* WMoN2 (P-6m2, #187), m/n superlattice, m = 2, n = 2: MGGAC DOS within ~0.4 eV of EF 0.545 states/eV per atom
* CdY3N (P4/mmm, #123): TPSS DOS within ~0.4 eV of EF 0.983 states/eV per atom